DFT results

Formula	System	Functional	Remark	Result
the reaction Ni(CH3CH(CH2)CH3)(tmeda)Cl* + H* → Ni(tmeda)Cl* + CH3CH(CH3)CH3* on Al-terminated NiAl(100)	tmeda: tetramethylethylenediamine	harmonic transition-state theory on RPBE//rev-vdW-DF2	a lower path, on which other bonds change too, may exist; the barrier may be far too high, as the path may not begin at the reactant's lowest pose; only an estimate, as no saddle converged	log10 of the site-normalized forward rate constant in s⁻¹ at unit coverages, 200 °C -3.2; log10 of the site-normalized forward rate constant in s⁻¹ at unit coverages, 300 °C -0.2; log10 of the site-normalized forward rate constant in s⁻¹ at unit coverages, 400 °C 1.8; 300 °C reverse rate constant per site at unit coverages, log10(k/s⁻¹) -25.6
H transfer from adsorbed Mo(N(CH₃)₂)4 to the surface to form Mo(CH₃NCH₂)(N(CH₃)₂)3* + H* on Mo(321) already covered with 5.4 Si atoms/nm²	1.67 nm² cell	harmonic transition-state theory on r2SCAN+rVV10//rev-vdW-DF2	the same calculation in rev-vdW-DF2 missed its lab check on clean surfaces' barriers; may be too fast, as any rise to the separated fragments isn't counted	log₁₀ of the forward rate constant k_f (s⁻¹) at 200 °C 7.6; log₁₀ of the forward rate constant k_f (s⁻¹) at 300 °C 8.6; log₁₀ of the forward rate constant k_f (s⁻¹) at 400 °C 9.3; log10 of the reactive sticking probability at 300 °C 0.0
H-transfer step from adsorbed CH₂C(O)CCHCHC to the Pt(111) surface, CH₂C(O)CCHCHC* → CHC(O)CCHCHC* + H*	-	harmonic transition-state theory on RPBE//rev-vdW-DF2	-	log₁₀ of the forward rate constant k_f (s⁻¹) at 200 °C 7.7; log₁₀ of the forward rate constant k_f (s⁻¹) at 300 °C 8.7; log₁₀ of the forward rate constant k_f (s⁻¹) at 400 °C 9.4; 300 °C reverse rate constant per site at unit coverages, log10(k/s⁻¹) 6.6
reaction of adsorbed H₂O with adsorbed oxygen to form 2 adsorbed OH on Ru(101̄5) carrying 8.9 preadsorbed O atoms per nm²	1.35 nm² cell	harmonic transition-state theory on RPBE//rev-vdW-DF2	the layer rearranges into a higher form than its reference, and a lower one may exist; the search may have missed a lower arrangement of the layer	log10 of the site-normalized forward rate constant in s⁻¹ at unit coverages, 200 °C 8.8; log10 of the site-normalized forward rate constant in s⁻¹ at unit coverages, 300 °C 9.5; log10 of the site-normalized forward rate constant in s⁻¹ at unit coverages, 400 °C 10.0; 300 °C reverse rate constant per site at unit coverages, log10(k/s⁻¹) 7.5
dissociation of adsorbed OH into adsorbed H and O on the Al-terminated (110) surface of D0₂₃-type ZrAl₃	-	harmonic transition-state theory on RPBE//rev-vdW-DF2	-	log₁₀ of the forward rate constant k_f (s⁻¹) at 200 °C 2.9; log₁₀ of the forward rate constant k_f (s⁻¹) at 300 °C 4.7; log₁₀ of the forward rate constant k_f (s⁻¹) at 400 °C 5.9; 300 °C reverse rate constant per site at unit coverages, log10(k/s⁻¹) 1.5
reaction [CH3][N]1[SiH2]2[N]([CH3])[C]12[CH3]* → [CH3][N]1[SiH]2[N]([CH3])[C]12[CH3]* + H* on Ni/Si-terminated NiSi(010) (axes b < a < c)	-	harmonic transition-state theory on RPBE//rev-vdW-DF2	a bond is so stretched that an adsorbate may be little more than its pieces	log₁₀ of the forward rate constant k_f (s⁻¹) at 200 °C 11.7; log₁₀ of the forward rate constant k_f (s⁻¹) at 300 °C 12.0; log₁₀ of the forward rate constant k_f (s⁻¹) at 400 °C 12.2
WBr₅* + AlH₂* → WBr₄* + AlH₂Br* on W(110)	-	harmonic transition-state theory on r2SCAN+rVV10//rev-vdW-DF2	the same calculation in rev-vdW-DF2 missed its lab check on barriers; the path may rise further; a much lower path may exist; only an estimate, as no saddle converged; further bonds break past the saddle	log10 of the site-normalized forward rate constant in s⁻¹ at unit coverages, 200 °C -27.1; log10 of the site-normalized forward rate constant in s⁻¹ at unit coverages, 300 °C -20.1; log10 of the site-normalized forward rate constant in s⁻¹ at unit coverages, 400 °C -15.1; 300 °C reverse rate constant per site at unit coverages, log10(k/s⁻¹) -29.3
reaction MoOCl₄* → MoOCl₃* + Cl* on Si-terminated Mo₃Si(110) precovered with 7.4 Cl per nm²	1.35 nm² cell	harmonic transition-state theory on r2SCAN+rVV10//rev-vdW-DF2	the same calculation in rev-vdW-DF2 missed its lab check on clean surfaces' barriers; the layer rearranges into a higher form than its reference, and a lower one may exist; only an estimate, as no saddle converged; may be too fast, as any rise to the separated fragments isn't counted	log₁₀ of the forward rate constant k_f (s⁻¹) at 200 °C -3.8; log₁₀ of the forward rate constant k_f (s⁻¹) at 300 °C -1.3; log₁₀ of the forward rate constant k_f (s⁻¹) at 400 °C 0.5
SiH₂Cl₂(ads) → SiH₂Cl(ads) + Cl(ads) on TaSi₂(101̄2) (Si termination, F precoverage 15.7 nm⁻²)	1.53 nm² cell	harmonic transition-state theory on r2SCAN+rVV10//rev-vdW-DF2	the same calculation in rev-vdW-DF2 missed its lab check on clean surfaces' barriers; the surface itself rearranges; the layer rearranges into a lower form than its reference; it may split as it lands; the layer has a lower arrangement that the search missed; counts from the reactant's rearranged layer; the top may be too high, as its layer is in a higher form than the reactant's; the search may have missed a lower arrangement of the layer; may include a further rebuilding of the surface	log₁₀ of the forward rate constant k_f (s⁻¹) at 200 °C -22.1; log₁₀ of the forward rate constant k_f (s⁻¹) at 300 °C -16.1; log₁₀ of the forward rate constant k_f (s⁻¹) at 400 °C -12.0
decomposition of Al(C₂H₅)₃* to Al(C₂H₅)₂* + C₂H₅* on the (110) face of RhAl terminated by both aluminum and rhodium and carrying 15.8 Al adatoms per square nanometer	1.01 nm² cell	harmonic transition-state theory on rev-vdW-DF2	this method missed its lab check on clean surfaces' barriers; the surface itself rearranges; may be too fast, as any rise to the separated fragments isn't counted	log₁₀ of the forward rate constant k_f (s⁻¹) at 200 °C 12.7; log₁₀ of the forward rate constant k_f (s⁻¹) at 300 °C 12.7; log₁₀ of the forward rate constant k_f (s⁻¹) at 400 °C 12.7; log10 of the reactive sticking probability at 300 °C 0.0
the reaction Nb(CH3)3Cl2* → Nb(CH3)3Cl* + Cl* on Si-terminated NbSi2(10-12) precovered with 9.8 H per nm²	1.53 nm² cell	harmonic transition-state theory on rev-vdW-DF2	this method missed its lab check on clean surfaces' barriers; the layer rearranges into a higher form than its reference, and a lower one may exist; the saddle has no imaginary mode on a rigid slab; the surface itself rearranges; may be too fast, as any rise to the separated fragments isn't counted	log₁₀ of the forward rate constant k_f (s⁻¹) at 200 °C 8.3; log₁₀ of the forward rate constant k_f (s⁻¹) at 300 °C 9.2; log₁₀ of the forward rate constant k_f (s⁻¹) at 400 °C 9.9
step in which adsorbed CH₃ and adsorbed O react to give adsorbed CH₂ and adsorbed OH on Rh(100)	-	harmonic transition-state theory on optB88-vdW//rev-vdW-DF2	the same calculation in rev-vdW-DF2 missed its lab check on barriers	log10 of the site-normalized forward rate constant in s⁻¹ at unit coverages, 200 °C 2.6; log10 of the site-normalized forward rate constant in s⁻¹ at unit coverages, 300 °C 4.3; log10 of the site-normalized forward rate constant in s⁻¹ at unit coverages, 400 °C 5.4; 300 °C reverse rate constant per site at unit coverages, log10(k/s⁻¹) 3.2
loss of one F atom from adsorbed SiF₃I to the Co/Si-terminated CoSi₂(110) surface, leaving SiF₂I* and F*	-	harmonic transition-state theory on r2SCAN+rVV10//rev-vdW-DF2	the same calculation in rev-vdW-DF2 missed its lab check on barriers; the path may rise further; only an estimate, as no saddle converged	log₁₀ of the forward rate constant k_f (s⁻¹) at 200 °C 9.2; log₁₀ of the forward rate constant k_f (s⁻¹) at 300 °C 9.7; log₁₀ of the forward rate constant k_f (s⁻¹) at 400 °C 10.0; 300 °C reverse rate constant per site at unit coverages, log10(k/s⁻¹) 1.4; log10 of the reactive sticking probability at 300 °C -1.9
reaction Al(acac)Cl2* → Al(acac)Cl* + Cl* on Al/Cu-terminated η2-CuAl(001) (axes b < c < a)	acac: acetylacetonate	harmonic transition-state theory on optB88-vdW//rev-vdW-DF2	the same calculation in rev-vdW-DF2 missed its lab check on barriers; the saddle has no imaginary mode on a rigid slab	log₁₀ of the forward rate constant k_f (s⁻¹) at 200 °C 12.3; log₁₀ of the forward rate constant k_f (s⁻¹) at 300 °C 12.3; log₁₀ of the forward rate constant k_f (s⁻¹) at 400 °C 12.4; 300 °C reverse rate constant per site at unit coverages, log10(k/s⁻¹) 9.4; log10 of the reactive sticking probability at 300 °C 0.0
cleavage of CH₃CH(CH₃)NH* into CH₃CH(CH₃)N* and H* on the Al/Cu-terminated (101) surface of θ-phase CuAl₂	-	harmonic transition-state theory on optB88-vdW//rev-vdW-DF2	the same calculation in rev-vdW-DF2 missed its lab check on barriers	log₁₀ of the forward rate constant k_f (s⁻¹) at 200 °C 0.4; log₁₀ of the forward rate constant k_f (s⁻¹) at 300 °C 2.7; log₁₀ of the forward rate constant k_f (s⁻¹) at 400 °C 4.2; 300 °C reverse rate constant per site at unit coverages, log10(k/s⁻¹) 0.9
surface decomposition of CHCHCH* to CHCHC* + H* on the Si termination of Mo₅Si₃(110)	-	harmonic transition-state theory on optB88-vdW//rev-vdW-DF2	the same calculation in rev-vdW-DF2 missed its lab check on barriers; the barrier may be too low, as DFT didn't follow the whole path; the barrier may be far too high, as the path may not begin at the reactant's lowest pose	log₁₀ of the forward rate constant k_f (s⁻¹) at 200 °C 2.4; log₁₀ of the forward rate constant k_f (s⁻¹) at 300 °C 4.3; log₁₀ of the forward rate constant k_f (s⁻¹) at 400 °C 5.7; 300 °C reverse rate constant per site at unit coverages, log10(k/s⁻¹) 5.1
loss of one H atom from adsorbed C₂H₄ to the Hf/N-terminated HfN(100) surface, leaving CH₂CH* and H*	-	harmonic transition-state theory on RPBE//rev-vdW-DF2	-	log₁₀ of the forward rate constant k_f (s⁻¹) at 200 °C 1.8; log₁₀ of the forward rate constant k_f (s⁻¹) at 300 °C 3.8; log₁₀ of the forward rate constant k_f (s⁻¹) at 400 °C 5.2; 300 °C reverse rate constant per site at unit coverages, log10(k/s⁻¹) 5.7; log10 of the reactive sticking probability at 300 °C -7.9
the reaction SiCl4* → SiCl3* + Cl* on Si-terminated MnP-type RhSi(011) (axes b < a < c) precovered with 12.6 Si per nm²	1.58 nm² cell	harmonic transition-state theory on r2SCAN+rVV10//rev-vdW-DF2	the same calculation in rev-vdW-DF2 missed its lab check on clean surfaces' barriers; the search may have missed a lower arrangement of the layer; the saddle is mainly another motion than the bond's breaking; may be too fast, as any rise to the separated fragments isn't counted	log₁₀ of the forward rate constant k_f (s⁻¹) at 200 °C 6.5; log₁₀ of the forward rate constant k_f (s⁻¹) at 300 °C 7.5; log₁₀ of the forward rate constant k_f (s⁻¹) at 400 °C 8.2; log10 of the reactive sticking probability at 300 °C -4.6
reaction Ir(MeCp)(cod)* → Ir(cod)* + (MeCp)* on Ir(111) precovered with 3.7 NH per nm²	1.61 nm² cell, cod: 1,5-cyclooctadiene	harmonic transition-state theory on optB88-vdW//rev-vdW-DF2	the same calculation in rev-vdW-DF2 missed its lab check on clean surfaces' barriers; the layer has a lower arrangement that the search missed; the barrier may be too high, as the path starts above the reactants' lowest state; the search may have missed a lower arrangement of the layer; the saddle is mainly another motion than the bond's breaking; may be too fast, as any rise to the separated fragments isn't counted	log₁₀ of the forward rate constant k_f (s⁻¹) at 200 °C -2.2; log₁₀ of the forward rate constant k_f (s⁻¹) at 300 °C 0.4; log₁₀ of the forward rate constant k_f (s⁻¹) at 400 °C 2.3; log10 of the reactive sticking coefficient at 300 °C, neglecting site blocking by the layer -6.7
the reaction Ti(N(CH3)2)3(Cp)* → Ti(CH3NCH2)(N(CH3)2)2(Cp)* + H* on Si/Ti-terminated C54-TiSi2(131) (axes a < b < c)	-	harmonic transition-state theory on RPBE//rev-vdW-DF2	an adsorbate's ring lies on the surface, and has nearly left its metal; the barrier may be too low, as DFT didn't follow the whole path; the reactant is unbound in this method, so this means little	log₁₀ of the forward rate constant k_f (s⁻¹) at 200 °C 1.2; log₁₀ of the forward rate constant k_f (s⁻¹) at 300 °C 3.2; log₁₀ of the forward rate constant k_f (s⁻¹) at 400 °C 4.6
loss of one Cl atom from adsorbed SiClF₃ to the Si/Ti-terminated Ti₅Si₃(0001) surface, leaving SiF₃* and Cl*	-	harmonic transition-state theory on RPBE//rev-vdW-DF2	the program warned about an electronic state	log₁₀ of the forward rate constant k_f (s⁻¹) at 200 °C 9.9; log₁₀ of the forward rate constant k_f (s⁻¹) at 300 °C 10.5; log₁₀ of the forward rate constant k_f (s⁻¹) at 400 °C 10.9; 300 °C reverse rate constant per site at unit coverages, log10(k/s⁻¹) -4.7; log10 of the reactive sticking probability at 300 °C -0.3
reaction Co(acac)3* → Co(CH3C(O)CHC(CH2)O)(acac)2* + H* on Co/Si-terminated CoSi(100) precovered with 14.1 Si per nm²	1.56 nm² cell, acac: acetylacetonate	harmonic transition-state theory on RPBE//rev-vdW-DF2	the surface itself rearranges; may be too fast, as any rise to the separated fragments isn't counted; the reactant is unbound in this method, so this means little	log₁₀ of the forward rate constant k_f (s⁻¹) at 200 °C 7.9; log₁₀ of the forward rate constant k_f (s⁻¹) at 300 °C 9.0; log₁₀ of the forward rate constant k_f (s⁻¹) at 400 °C 9.8
reaction Al(acac)I* → Al(acac)* + I* on Al-terminated Ni2Al3(10-11)	acac: acetylacetonate	harmonic transition-state theory on optB88-vdW//rev-vdW-DF2	the same calculation in rev-vdW-DF2 missed its lab check on barriers; the saddle is mainly another motion than the bond's breaking	log₁₀ of the forward rate constant k_f (s⁻¹) at 200 °C 6.6; log₁₀ of the forward rate constant k_f (s⁻¹) at 300 °C 7.7; log₁₀ of the forward rate constant k_f (s⁻¹) at 400 °C 8.5; 300 °C reverse rate constant per site at unit coverages, log10(k/s⁻¹) 7.7
adsorbed SiH₃SiH₂SiH₂ splitting into adsorbed SiH₂SiH₂ and SiH₃ on tetragonal MoSi₂(110) with Mo/Si termination	-	harmonic transition-state theory on r2SCAN+rVV10//rev-vdW-DF2	the same calculation in rev-vdW-DF2 missed its lab check on barriers; a bond is so stretched that an adsorbate may be little more than its pieces	log₁₀ of the forward rate constant k_f (s⁻¹) at 200 °C 7.1; log₁₀ of the forward rate constant k_f (s⁻¹) at 300 °C 8.1; log₁₀ of the forward rate constant k_f (s⁻¹) at 400 °C 8.8
I transfer to the surface (SiH₂I₂* → SiH₂I* + I*) on the Si-terminated (112) slab of tetragonal WSi₂ with a preadsorbed Br layer of 6.4 atoms nm⁻²	1.24 nm² cell	harmonic transition-state theory on rev-vdW-DF2	this method missed its lab check on clean surfaces' barriers; the surface itself rearranges; the layer has a lower arrangement that the search missed; the layer rearranges into a higher form than its reference, and a lower one may exist	log₁₀ of the forward rate constant k_f (s⁻¹) at 200 °C -7.6; log₁₀ of the forward rate constant k_f (s⁻¹) at 300 °C -4.2; log₁₀ of the forward rate constant k_f (s⁻¹) at 400 °C -1.8
reaction Al(CH3)* → Al* + CH3* on Al-terminated Al3Ti(110) precovered with 10.7 C per nm²	1.4 nm² cell	harmonic transition-state theory on RPBE//rev-vdW-DF2	the surface itself rearranges; the layer has a lower arrangement that the search missed; the saddle has no imaginary mode on a rigid slab; may include a further rebuilding of the surface	log₁₀ of the forward rate constant k_f (s⁻¹) at 200 °C 4.8; log₁₀ of the forward rate constant k_f (s⁻¹) at 300 °C 6.0; log₁₀ of the forward rate constant k_f (s⁻¹) at 400 °C 6.9
Ru(C₆H₆)(ads) → Ru(ads) + C₆H₆(ads) on RuAl(100), Al termination, Al precoverage 9.3 nm⁻²	1.07 nm² cell	harmonic transition-state theory on rev-vdW-DF2	this method missed its lab check on clean surfaces' barriers; only an estimate, as no saddle converged	log₁₀ of the forward rate constant k_f (s⁻¹) at 200 °C 1.0; log₁₀ of the forward rate constant k_f (s⁻¹) at 300 °C 3.2; log₁₀ of the forward rate constant k_f (s⁻¹) at 400 °C 4.8; 300 °C reverse rate constant per site at unit coverages, log10(k/s⁻¹) 8.9
the reaction Al(CH3)3* → Al(CH3)2* + CH3* on Al-terminated Al3Ta(110) precovered with 17.9 Ta per nm²	1.4 nm² cell	harmonic transition-state theory on optB88-vdW//rev-vdW-DF2	the same calculation in rev-vdW-DF2 missed its lab check on clean surfaces' barriers; an adsorbed state may be short-lived; it may split as it lands; no saddle, as the path falls straight to the products	log₁₀ of the forward rate constant k_f (s⁻¹) at 200 °C 10.3; log₁₀ of the forward rate constant k_f (s⁻¹) at 300 °C 10.8; log₁₀ of the forward rate constant k_f (s⁻¹) at 400 °C 11.1
reaction SiH2Cl2* → SiH2Cl* + Cl* on Si-terminated PtSi(011) (axes b < a < c) precovered with 3.8 CH2CHCH2 per nm²	1.58 nm² cell	harmonic transition-state theory on optB88-vdW//rev-vdW-DF2	the same calculation in rev-vdW-DF2 missed its lab check on clean surfaces' barriers; the barrier may be too high, as the path starts above the reactants' lowest state; the layer rearranges into a higher form than its reference, and a lower one may exist	log₁₀ of the forward rate constant k_f (s⁻¹) at 200 °C 0.3; log₁₀ of the forward rate constant k_f (s⁻¹) at 300 °C 2.3; log₁₀ of the forward rate constant k_f (s⁻¹) at 400 °C 3.7; 300 °C reverse rate constant per site at unit coverages, log10(k/s⁻¹) -3.9; log10 of the reactive sticking coefficient at 300 °C, neglecting site blocking by the layer -8.8